- monoclinic HfO2, Si on the Hf site neighboring Nb on the Hf site, most stable geometry for each charge state: hybrid DFT (HSE06) (remark: not checked against measurements) ΔE_f (q = +1, E_F = E_VBM) at a hydrostatic volume change ΔV/V_0 = -1.5% -107 meV, ΔE_f (q = +1, E_F = E_VBM) at a hydrostatic volume change ΔV/V_0 = +1.5% 86 meV, strain-induced shift in formation energy under -2% in-plane biaxial strain on (001), q = +1, E_F = E_VBM -480 meV, strain-induced shift in formation energy under +2% in-plane biaxial strain on (001), q = +1, E_F = E_VBM 171 meV, change in defect formation energy at -1% strain under uniaxial stress along [100], charge state +1, Fermi level at the VBM -35 meV, change in defect formation energy at +1% strain under uniaxial stress along [100], charge state +1, Fermi level at the VBM 27 meV
- alpha-Al2O3 in R-3c, Ga on Al's site next to Y on Al's site, in its lowest form at each charge: hybrid DFT (HSE06) (remark: not checked against measurements) ΔE_f (q = -2, E_F = E_VBM) at a hydrostatic volume change ΔV/V_0 = -1.5% 733 meV, ΔE_f (q = -2, E_F = E_VBM) at a hydrostatic volume change ΔV/V_0 = +1.5% -719 meV, strain-induced shift in formation energy under -2% in-plane biaxial strain on (001), q = -2, E_F = E_VBM 1594 meV, strain-induced shift in formation energy under +2% in-plane biaxial strain on (001), q = -2, E_F = E_VBM -2030 meV, change in defect formation energy at -1% strain under uniaxial stress along [100] for charge state -2, most favorable orientation, Fermi level at the VBM 275 meV, change in defect formation energy at +1% strain under uniaxial stress along [100] for charge state -2, most favorable orientation, Fermi level at the VBM -360 meV
- zinc-blende GaP in F-43m, Tc on Ga's site, in its lowest form at each charge: hybrid DFT (HSE06) (remark: a doubtful electronic state; not checked against measurements) ΔE_f (q = +1, E_F = E_VBM) at a hydrostatic volume change ΔV/V_0 = -1.5% -2 meV, ΔE_f (q = +1, E_F = E_VBM) at a hydrostatic volume change ΔV/V_0 = +1.5% 3 meV, change in defect formation energy at -2% biaxial strain in the (001) plane, most favorable orientation, charge state +1, Fermi level at the VBM 50 meV, change in defect formation energy at +2% biaxial strain in the (001) plane, most favorable orientation, charge state +1, Fermi level at the VBM 127 meV, change in defect formation energy at -1% strain under uniaxial stress along [110] for charge state +1, most favorable orientation, Fermi level at the VBM 60 meV, change in defect formation energy at +1% strain under uniaxial stress along [110] for charge state +1, most favorable orientation, Fermi level at the VBM 32 meV
- 4H-SiC in #186, Si monovacancy neighboring P on the Si site, most stable geometry for each charge state: hybrid DFT (HSE06) (remark: not checked against measurements) ΔE_f (q = -2, E_F = E_VBM) at a hydrostatic volume change ΔV/V_0 = -1.5% 27 meV, ΔE_f (q = -2, E_F = E_VBM) at a hydrostatic volume change ΔV/V_0 = +1.5% -41 meV, strain-induced shift in formation energy under -2% in-plane biaxial strain on (001), q = -2, E_F = E_VBM -197 meV, strain-induced shift in formation energy under +2% in-plane biaxial strain on (001), q = -2, E_F = E_VBM -328 meV, change in defect formation energy at -1% strain under uniaxial stress along [100] for charge state -2, most favorable orientation, Fermi level at the VBM -153 meV, change in defect formation energy at +1% strain under uniaxial stress along [100] for charge state -2, most favorable orientation, Fermi level at the VBM -115 meV